Computed values

We ran PBEsol on Bi₂Pd₃S₂ (I2₁3) and found that its bulk modulus is 76 GPa.

When Ca6Zr7Tc(BO3)14 (R-3) is calculated with r2SCAN, the bulk modulus is 124 GPa.